Computed values

Crystal; System; Theory; Remark; Result
fluorine substituting for oxygen in amorphous Ga2O3; at an O site with original Ga–O bond lengths of 1.82, 1.84 and 1.89 Å; HISS; "a learned potential made the glass; not checked against measurements; one site in one model"; "energy change on filling the oxygen vacancy from ½F2 (charge 0 before and +1 after, Fermi level at the conduction band edge, negative if favourable) -3.50 eV; energy change on filling the oxygen vacancy from ½F2 (charge +2 before and +1 after, Fermi level at the conduction band edge, negative if favourable) -5.40 eV"
substitutional nitrogen impurity (N_O) in an amorphous oxide of In and Zn in the atomic ratio 1:1; in place of an O atom that had two Zn neighbors at 1.87 and 1.95 Å and one In neighbor at 2.03 Å; r²SCAN; "a learned potential made the glass; not checked against measurements, and a related check on crystals missed; one site in one model"; "energy change on filling the oxygen vacancy from ½N2 (charge 0 before and -1 after, Fermi level at the conduction band edge, negative if favourable) 1.60 eV; energy change on filling the oxygen vacancy from ½N2 (charge +2 before and -1 after, Fermi level at the conduction band edge, negative if favourable) 1.89 eV"
N on O's site in amorphous InGaZnO4; at an O site originally bonded to Zn at 1.97 Å, Ga at 2.01 Å, In at 2.11 Å, In at 2.54 Å; HSE06 (relaxed in HSE06); "a learned potential made the glass; not checked against measurements, and a related check on crystals missed; one site in one model"; "energy change on filling the oxygen vacancy from ½N2 (charge 0 before and -1 after, Fermi level at the conduction band edge, negative if favourable) 0.65 eV; energy change on filling the oxygen vacancy from ½N2 (charge +2 before and -1 after, Fermi level at the conduction band edge, negative if favourable) 0.14 eV"
substitutional nitrogen impurity (N_O) in an amorphous oxide of In and Ga in the atomic ratio 3:1; on the site of a host O formerly bound to In (2.13 Å), In (2.21 Å), In (2.31 Å) and In (2.64 Å); HSE06; "a learned potential made the glass; not checked against measurements, and a related check on crystals missed; one site in one model"; "energy change on filling the oxygen vacancy from ½N2 (charge 0 before and -1 after, Fermi level at the conduction band edge, negative if favourable) 0.94 eV; energy change on filling the oxygen vacancy from ½N2 (charge +2 before and -1 after, Fermi level at the conduction band edge, negative if favourable) 2.16 eV"
N on O's site in amorphous In-Ga-Zn oxide (In:Ga:Zn = 3:2:1); at an O site originally bonded to Ga at 1.88 Å, Zn at 2.15 Å, In at 2.17 Å, Ga at 2.25 Å; HISS; "a learned potential made the glass; not checked against measurements, and a related check on crystals missed; one site in one model"; "energy change on filling the oxygen vacancy from ½N2 (charge 0 before and -1 after, Fermi level at the conduction band edge, negative if favourable) -0.23 eV; energy change on filling the oxygen vacancy from ½N2 (charge +2 before and -1 after, Fermi level at the conduction band edge, negative if favourable) -1.19 eV"
substitutional chlorine impurity (Cl_O) in an amorphous oxide of Ga and Zn in the atomic ratio 1:1; in place of an O atom that had two Ga neighbors at 1.83 and 1.88 Å and one Zn neighbor at 1.99 Å; HSE06; "a learned potential made the glass; not checked against measurements; one site in one model; includes a lasting rearrangement of the glass"; "energy change on filling the oxygen vacancy from ½Cl2 (charge 0 before and +1 after, Fermi level at the conduction band edge, negative if favourable) -1.54 eV; energy change on filling the oxygen vacancy from ½Cl2 (charge +2 before and +1 after, Fermi level at the conduction band edge, negative if favourable) -2.95 eV"
N_O in amorphous In-Ga-Zn-O (In:Ga:Zn = 10:1:1); on the site of a host O formerly bound to In (2.15 Å), In (2.15 Å), In (2.21 Å) and In (2.21 Å); DD-PBE0; "a learned potential made the glass; not checked against measurements, and a related check on crystals missed; one site in one model"; "energy change on filling the oxygen vacancy from ½N2 (charge 0 before and -1 after, Fermi level at the conduction band edge, negative if favourable) -0.13 eV; energy change on filling the oxygen vacancy from ½N2 (charge +2 before and -1 after, Fermi level at the conduction band edge, negative if favourable) -1.03 eV"
substitutional fluorine impurity (F_O) in an amorphous oxide of Ga and Zn in the atomic ratio 5:1; at an O site with original Ga–O bond lengths of 1.87, 1.93 and 1.95 Å; r²SCAN; "a learned potential made the glass; not checked against measurements; one site in one model; includes a lasting rearrangement of the glass"; "energy change on filling the oxygen vacancy from ½F2 (charge 0 before and +1 after, Fermi level at the conduction band edge, negative if favourable) -4.74 eV; energy change on filling the oxygen vacancy from ½F2 (charge +2 before and +1 after, Fermi level at the conduction band edge, negative if favourable) -4.96 eV"
substitutional fluorine impurity (F_O) in an amorphous oxide of In and Ga in the atomic ratio 2:1; oxygen position formerly bound to one gallium (1.90 Å) and two indium atoms (2.03, 2.18 Å); DD-PBE0; "a learned potential made the glass; not checked against measurements; one site in one model"; "energy change on filling the oxygen vacancy from ½F2 (charge 0 before and +1 after, Fermi level at the conduction band edge, negative if favourable) -4.24 eV; energy change on filling the oxygen vacancy from ½F2 (charge +2 before and +1 after, Fermi level at the conduction band edge, negative if favourable) -4.51 eV"
Cl on O's site in amorphous In-Ga-Zn oxide (In:Ga:Zn = 5:1:6); at an O site originally bonded to Ga at 1.82 Å, In at 2.13 Å, In at 2.19 Å; HSE06; "a learned potential made the glass; not checked against measurements; one site in one model"; "energy change on filling the oxygen vacancy from ½Cl2 (charge 0 before and +1 after, Fermi level at the conduction band edge, negative if favourable) -2.07 eV; energy change on filling the oxygen vacancy from ½Cl2 (charge +2 before and +1 after, Fermi level at the conduction band edge, negative if favourable) -1.10 eV"
N_O in amorphous In-Ga-Zn-O (In:Ga:Zn = 1:1:4); site: O, original bond lengths: O–Zn 1.97 and 1.97 Å, O–In 2.08 and 2.48 Å; r²SCAN; "a learned potential made the glass; not checked against measurements, and a related check on crystals missed; one site in one model"; "energy change on filling the oxygen vacancy from ½N2 (charge 0 before and -1 after, Fermi level at the conduction band edge, negative if favourable) 0.97 eV; energy change on filling the oxygen vacancy from ½N2 (charge +2 before and -1 after, Fermi level at the conduction band edge, negative if favourable) 1.21 eV"
substitutional chlorine impurity (Cl_O) in an amorphous oxide of In and Zn in the atomic ratio 1:3; on a fourfold-coordinated O site with Zn (1.95, 1.98, 2.01 Å) and In (2.22 Å) neighbors in the pristine host; HSE06; "a learned potential made the glass; not checked against measurements; one site in one model"; "energy change on filling the oxygen vacancy from ½Cl2 (charge 0 before and +1 after, Fermi level at the conduction band edge, negative if favourable) -2.10 eV; energy change on filling the oxygen vacancy from ½Cl2 (charge +2 before and +1 after, Fermi level at the conduction band edge, negative if favourable) -3.04 eV"
N on O's site in amorphous In-Ga-Zn oxide (In:Ga:Zn = 1:1:2); at an O site originally bonded to In at 2.04 Å, Zn at 2.07 Å, Zn at 2.10 Å, In at 2.17 Å; HSE06; "a learned potential made the glass; not checked against measurements, and a related check on crystals missed; one site in one model"; "energy change on filling the oxygen vacancy from ½N2 (charge 0 before and -1 after, Fermi level at the conduction band edge, negative if favourable) 0.91 eV; energy change on filling the oxygen vacancy from ½N2 (charge +2 before and -1 after, Fermi level at the conduction band edge, negative if favourable) -0.42 eV"
F_O in amorphous In-Ga-Zn-O (In:Ga:Zn = 2:3:1); host O site with Ga/Zn/In/In neighbours originally at 1.86/2.05/2.10/2.30 Å; HISS; "a learned potential made the glass; not checked against measurements; one site in one model"; "energy change on filling the oxygen vacancy from ½F2 (charge 0 before and +1 after, Fermi level at the conduction band edge, negative if favourable) -4.14 eV; energy change on filling the oxygen vacancy from ½F2 (charge +2 before and +1 after, Fermi level at the conduction band edge, negative if favourable) -4.06 eV"
substitutional fluorine impurity (F_O) in an amorphous oxide of Ga and Zn in the atomic ratio 1:2; on the site of a host O formerly bound to Zn (1.96 Å), Zn (1.97 Å), Zn (1.99 Å) and Zn (2.00 Å); HSE06; "a learned potential made the glass; not checked against measurements; one site in one model"; "energy change on filling the oxygen vacancy from ½F2 (charge 0 before and +1 after, Fermi level at the conduction band edge, negative if favourable) -4.07 eV; energy change on filling the oxygen vacancy from ½F2 (charge +2 before and +1 after, Fermi level at the conduction band edge, negative if favourable) -4.96 eV"
N on O's site in amorphous In-Ga-Zn oxide (In:Ga:Zn = 1:4:1); at an O site originally bonded to Ga at 1.87 Å, Ga at 2.10 Å, In at 2.18 Å; DD-PBE0; "a learned potential made the glass; not checked against measurements, and a related check on crystals missed; one site in one model"; "energy change on filling the oxygen vacancy from ½N2 (charge 0 before and -1 after, Fermi level at the conduction band edge, negative if favourable) -0.21 eV; energy change on filling the oxygen vacancy from ½N2 (charge +2 before and -1 after, Fermi level at the conduction band edge, negative if favourable) -0.51 eV"
F_O in amorphous In-Ga-Zn-O (In:Ga:Zn = 2:1:3); site: O, original bond lengths: O–Zn 1.98 and 2.02 Å, O–In 2.07 and 2.23 Å; DD-PBE0; "a learned potential made the glass; not checked against measurements; one site in one model"; "energy change on filling the oxygen vacancy from ½F2 (charge 0 before and +1 after, Fermi level at the conduction band edge, negative if favourable) -3.79 eV; energy change on filling the oxygen vacancy from ½F2 (charge +2 before and +1 after, Fermi level at the conduction band edge, negative if favourable) -5.70 eV"
N on O's site in amorphous In-Ga-Zn oxide (In:Ga:Zn = 3:1:1); at an O site originally bonded to In at 2.09 Å, In at 2.12 Å, In at 2.15 Å; DD-PBE0; "a learned potential made the glass; not checked against measurements, and a related check on crystals missed; one site in one model"; energy change on filling the oxygen vacancy from ½N2 (charge +2 before and -1 after, Fermi level at the conduction band edge, negative if favourable) 0.91 eV
substitutional fluorine impurity (F_O) in an amorphous oxide of In and Ga in the atomic ratio 1:5; on the site of a host O formerly bound to Ga (1.89 Å), Ga (1.93 Å), Ga (2.06 Å) and Ga (2.28 Å); HISS; "a learned potential made the glass; not checked against measurements; one site in one model; includes a lasting rearrangement of the glass"; "energy change on filling the oxygen vacancy from ½F2 (charge 0 before and +1 after, Fermi level at the conduction band edge, negative if favourable) -4.89 eV; energy change on filling the oxygen vacancy from ½F2 (charge +2 before and +1 after, Fermi level at the conduction band edge, negative if favourable) -5.10 eV"
substitutional fluorine impurity (F_O) in an amorphous oxide of In and Zn in the atomic ratio 1:5; site: O, original bond lengths: O–Zn 2.00 and 2.11 Å, O–In 2.15 and 2.21 Å; HSE06; "a learned potential made the glass; not checked against measurements; one site in one model"; "energy change on filling the oxygen vacancy from ½F2 (charge 0 before and +1 after, Fermi level at the conduction band edge, negative if favourable) -4.62 eV; energy change on filling the oxygen vacancy from ½F2 (charge +2 before and +1 after, Fermi level at the conduction band edge, negative if favourable) -4.23 eV"
F_O in amorphous In-Ga-Zn-O (In:Ga:Zn = 2:1:1); in place of an O atom that had two Ga neighbors at 1.86 and 1.90 Å and one In neighbor at 2.05 Å; HSE06; "a learned potential made the glass; not checked against measurements; one site in one model"; "energy change on filling the oxygen vacancy from ½F2 (charge 0 before and +1 after, Fermi level at the conduction band edge, negative if favourable) -4.28 eV; energy change on filling the oxygen vacancy from ½F2 (charge +2 before and +1 after, Fermi level at the conduction band edge, negative if favourable) -4.24 eV"
N_O in amorphous In-Ga-Zn-O (In:Ga:Zn = 4:1:1); in place of an O atom that had two Ga neighbors at 1.85 and 1.87 Å and one In neighbor at 2.13 Å; HSE06; "a learned potential made the glass; not checked against measurements, and a related check on crystals missed; one site in one model"; "energy change on filling the oxygen vacancy from ½N2 (charge 0 before and -1 after, Fermi level at the conduction band edge, negative if favourable) 0.62 eV; energy change on filling the oxygen vacancy from ½N2 (charge +2 before and -1 after, Fermi level at the conduction band edge, negative if favourable) 1.34 eV"
Cl_O in amorphous In-Ga-Zn-O (In:Ga:Zn = 2:1:2); host O site with Ga/Zn/Zn/In neighbours originally at 1.94/1.98/1.99/2.22 Å; HSE06; "a learned potential made the glass; not checked against measurements; one site in one model"; "energy change on filling the oxygen vacancy from ½Cl2 (charge 0 before and +1 after, Fermi level at the conduction band edge, negative if favourable) -2.16 eV; energy change on filling the oxygen vacancy from ½Cl2 (charge +2 before and +1 after, Fermi level at the conduction band edge, negative if favourable) -2.30 eV"
substitutional fluorine impurity (F_O) in an amorphous oxide of In and Zn in the atomic ratio 2:1; site: O, original bond lengths: O–Zn 1.96 and 2.04 Å, O–In 2.13 and 2.20 Å; HISS; "a learned potential made the glass; not checked against measurements; one site in one model"; "energy change on filling the oxygen vacancy from ½F2 (charge 0 before and +1 after, Fermi level at the conduction band edge, negative if favourable) -4.61 eV; energy change on filling the oxygen vacancy from ½F2 (charge +2 before and +1 after, Fermi level at the conduction band edge, negative if favourable) -4.65 eV"
F on O's site in amorphous In-Zn oxide (In:Zn = 5:1); at an O site originally bonded to Zn at 2.07 Å, In at 2.16 Å, In at 2.19 Å, In at 2.33 Å; HSE06 (relaxed in HSE06); "a learned potential made the glass; not checked against measurements; one site in one model"; "energy change on filling the oxygen vacancy from ½F2 (charge 0 before and +1 after, Fermi level at the conduction band edge, negative if favourable) -4.92 eV; energy change on filling the oxygen vacancy from ½F2 (charge +2 before and +1 after, Fermi level at the conduction band edge, negative if favourable) -3.30 eV"
F_O in amorphous In-Ga-Zn-O (In:Ga:Zn = 1:3:2); at an O site with original Ga–O bond lengths of 1.87, 1.87 and 1.88 Å; HSE06; "a learned potential made the glass; not checked against measurements; one site in one model"; "energy change on filling the oxygen vacancy from ½F2 (charge 0 before and +1 after, Fermi level at the conduction band edge, negative if favourable) -3.97 eV; energy change on filling the oxygen vacancy from ½F2 (charge +2 before and +1 after, Fermi level at the conduction band edge, negative if favourable) -5.18 eV"
N_O in amorphous In-Ga-Zn-O (In:Ga:Zn = 4:2:3); oxygen site, original nearest neighbors: Zn 2.08 Å, In 2.11 Å, In 2.18 Å, In 2.21 Å; HSE06; "a learned potential made the glass; not checked against measurements, and a related check on crystals missed; one site in one model"; "energy change on filling the oxygen vacancy from ½N2 (charge 0 before and -1 after, Fermi level at the conduction band edge, negative if favourable) 0.69 eV; energy change on filling the oxygen vacancy from ½N2 (charge +2 before and -1 after, Fermi level at the conduction band edge, negative if favourable) 0.85 eV"